Calculated properties

We ran r2SCAN meta-GGA on LuZrTi2P2 in I4mm and found that its heat of formation is -1.25 eV/atom.
We ran rVV10 on In3GaTeSe2S in Cm and found that its heat of formation is -0.44 eV/atom.